DFT results

- α-cristobalite SiO2(101) surface with 4.9 single silanols/nm², etch step (*O)3SiBr + HCl(g) → (*O)2SiBrCl + *OH (HCl breaking the Si-O back bond), 1.63 nm² surface cell: RPBE//r2SCAN+rVV10 (remark: not checked against measurements) reactant adsorption energy (negative if bound) -0.13 eV
- H-terminated Ge(111) (one H per surface Ge atom), etch step (*Ge)SiH2F → *GeF + SiH2(g) (SiH2 leaving), 1.25 nm² surface cell: HSE06-D3(BJ)//r2SCAN+rVV10 (remark: its k-points omit Γ, so the gap may be too wide; other bonds change too) calculated HOMO–LUMO gap of the thin slab after the step (including surface states, any gaseous product removed) 1.81 eV, E_HOMO of the reacted slab (E_vac = 0, any gas product removed) -5.17 eV, position of the slab's lowest empty electronic level after the step and loss of any gaseous product (vacuum level set to zero) -3.36 eV
- In-Zn-O in the amorphous phase (In:Zn at. ratio 1:3), Zn atom (bonded to 4 O; 2.20 Å from the defect) at an O vacancy (charge +2; the missing O was bonded to 1 In and 3 Zn; nearest metals Zn at 2.2 Å, Zn at 2.2 Å, In at 2.6 Å, Zn at 2.6 Å and Zn at 3.5 Å): r2SCAN (remark: not checked against measurements; a learned potential made the glass; without the cell's charged background, about 0.2 eV higher per unit of positive charge; with the core hole its sign may differ) Zn 1s XPS binding energy shift (initial-state approximation) referenced to the mean of all Zn sites in the defect-free film 0.09 eV, defect-induced initial-state shift in the Zn 1s binding energy of the same atom 0.10 eV
- Ti5Si3 (space group P63/mcm), vacancy-mediated Os diffusion, Ti sublattice, paired with V_Ti, rich limits at the elemental references or the onset of spontaneous vacancy formation, other compounds not considered: optB86b-vdW on r2SCAN geometries (remark: the same calculation in r2SCAN missed its lab check; diffusion in real samples may be far faster) activation energy for diffusion including vacancy formation in the titanium-rich limit 5.77 eV, activation energy for diffusion including vacancy formation in the silicon-rich limit 4.53 eV
- unsupported (11-20) film of hexagonal (P-3m1) La2O3, 8 cation layers thick, indices for (a, b, c) = (3.9, 3.9, 6.1) Å, 4 H2O(ads) per 41 Å² on each side: r2SCAN+rVV10 (remark: not checked against measurements; some molecules are loosely bound and turn easily; sensitive to the arrangement of H) mean cation q_Bader (cation layer 7 from the higher-E_vac face) 2.10 e, mean cation q_Bader (cation layer 8 from the higher-E_vac face) 2.16 e
- Ce impurity replacing Zr at the 180° DW on (010) in the polar o-phase (Pca2_1) of ZrO2, locally Pbca boundary, tetragonal motif reversed, polar layers not offset, defect with charge 0 at (0, 0, 0) in the paraelectric parent cell, 54 Å² of boundary per defect: PBEsol on r2SCAN+rVV10 geometries (remark: not checked against measurements) defect binding energy at the domain wall, where positive values favour binding 0.014 eV, absolute difference in defect energy between the two domains 0.000 eV
- InAlP2 (space group P-4m2), interstitial Cr: r2SCAN nearest-neighbor Cr-P distance (charge state +2) 2.38 Å
- ordered Hf0.5Zr0.5O2 (space group Pc), Au-on-Hf substitution, polar orthorhombic phase, Hf and Zr in alternate (001) planes, charge 0, spin 1/2, about C1 symmetry, nucleus: Hf with 7 O at 2.05 to 2.25 Å, 4.56 Å from the atom with the most spin: HSE06 ∫(ρ↑ − ρ↓) dV over the atom's Voronoi cell 0.000 electrons
- monoclinic ZrO2 (space group P21/c), Cd-on-Zr substitution, charge -1, spin 1/2, about C1 symmetry, nucleus: Zr with 7 O at 2.06 to 2.29 Å, 2.15 Å from the atom with the most spin: HSE06 (remark: this charge is never the stable one; the isotropic part is numerically unsure by about 3 MHz; the isotropic part lacks core polarization) ⁹¹Zr hyperfine interaction tensor eigenvalue closest to zero 9.37 MHz, A(⁹¹Zr) principal value (middle in magnitude) 10.1 MHz, A(⁹¹Zr) principal value (largest in magnitude) 11.6 MHz
- (11-20) face of 4H-SiC, initially bare, after adsorbing 3.7 HCl per square nanometre, 1.07 nm² surface cell: r2SCAN+rVV10 average Bader charge on added H atoms coordinated to 1 C 0.09 e, mean length of the H-C bonds formed by added H with C coordination number 1 1.095 Å
- hydroxylated anatase TiO2(001), with 4.7 terminal OH per nm², recoil ejection of OH from the surface, OH with 1 O-Ti bond to the surface given a translational kick straight out along the normal, its O starting 0.75 Å under the highest atom, in a 1.28 nm² cell at 0 K: r2SCAN+rVV10 on r2SCAN geometries (remark: not checked against measurements) unrelaxed removal energy of neutral OH (all atoms fixed) 5.28 eV
- *(CH3)3CNH2 → *CH3C(CH2)(CH3)NH2 + *H on C6H6*-precovered Mo(110), 1.7 C6H6* nm⁻², surface cell area 1.75 nm²: harmonic transition-state theory on optB88-vdW//rev-vdW-DF2 (remark: the same calculation in rev-vdW-DF2 missed its lab check on clean surfaces' barriers; may be too fast, as any rise to the separated fragments isn't counted) 200 °C forward rate constant, log10(k/s⁻¹) 6.4, 300 °C forward rate constant, log10(k/s⁻¹) 7.4, 400 °C forward rate constant, log10(k/s⁻¹) 8.1